Simulation summary

According to WC, Fe9PtNi2 [P4/mmm] has an average DOS within approximately ±0.4 eV of the Fermi level of 1.072 states/eV per atom, a spin polarization near the Fermi level of -38.84 % and a largest on-site spin moment of 2.641 Bohr magnetons.

At the rev-vdW-DF2 level, Hf2SrBaO6 [P4/mmm, tetragonal] (-2.4% uniaxial deformation along [001]) (remark: doubtful) shows a reciprocal of the direction-averaged inverse hole effective mass of 1.150 mₑ.

According to PET-OMat-S+D3(BJ) (machine-learned potential), Al3Ga5Se8 [P3m1, trigonal] (under biaxial strain of -1% in the (0001) plane) has an E(ε) − E(0) of 1.775 meV per atom and a direction-averaged in-plane stress σ_ip (positive for tension) of -1.206 GPa.

At the LDA level, CaF2-type cobalt disilicide (under biaxial strain of -0.8% in the (110) plane) shows an average DOS within approximately ±0.2 eV of the Fermi level of 0.330 states/eV per atom, a Fermi-surface average of v_F of 7.660 10⁵ m/s, an E(ε) − E(0) of 1.810 meV per atom and a direction-averaged in-plane stress σ_ip (positive for tension) of -2.934 GPa.

At the SevenNet-0 (machine-learned potential) level, TaHfN2 [P-6m2, hexagonal] (under 4 GPa pressure) shows a minimum optical phonon frequency ω_min at the Γ point (imaginary modes negative) of 101.6 cm^-1.

At the PBE level, AlLuLa2O6 [R-3, rhombohedral] (under biaxial strain of -0.75% in the (0001) plane) shows a mean atomic volume of 12.8 A^3/atom.

At the MACE-MPA-0 (machine-learned potential) level, Sn2Cu3Ag3 [Pm, monoclinic] (under biaxial strain of -1.5% in the (001) plane) shows a mean atomic volume of 16.8 A^3/atom.

According to PBE0@PBE, Al8AsP3Sb4 [R3m, rhombohedral] (under 1.5 GPa pressure) has a calculated E_g of 1.67 eV.

According to SCAN, ZrSiC2 [P6_3mc, hexagonal] has a heat of formation of -0.08 eV/atom.

At the PBE level, Al2Ga2ScN5 [P-1, triclinic] shows a calculated E_g of 2.14 eV.

At the r2SCAN+D3(BJ) level, Sn5MgO6 [P4mm, tetragonal] shows a lattice parameter along the a axis of 3.820 Å, a cell length c of 14.23 Å, a mass per unit volume of 5.710 g/cm³, a ⟨d_NN⟩ of 2.154 Å, a d_min(Mg–first shell) of 1.962 Å and a longest Mg bond length in the first coordination shell of 1.962 Å.

At the r2SCAN level, Ti2ZrBa3O9 [P4mm, tetragonal] (under 20 GPa pressure) shows an effective mass of electrons of 0.65 mₑ.

At the PBE level, α-trilithium antimonide shows a Hill shear modulus of 24.07 GPa, a Young's modulus (Voigt–Reuss–Hill average) of 56.50 GPa, a C11 of 73.71 GPa, a C12 of 15.74 GPa and a C13 of 2.08 GPa.

According to PW91, nickel monosilicide [P6_3/mmc, hexagonal] (NiAs-type input structure) (remark: doubtful: it includes the strain energy of another functional's geometry) has an energy relative to the P213 phase of -31.94 meV per atom.

At the PBE level, In6Au6Zr3Hf [I-42m, tetragonal] (under biaxial strain of -1.6% in the (001) plane) shows an average DOS within approximately ±0.4 eV of the Fermi level of 0.642 states/eV per atom and a direction-averaged in-plane stress σ_ip (positive for tension) of -2.404 GPa.

Experimentally, Sn (α, Fd-3m) has a band gap of 0.0 eV (300 K). At the optB88-vdW level, simple cubic elemental tin shows a calculated E_g of 0.00 eV.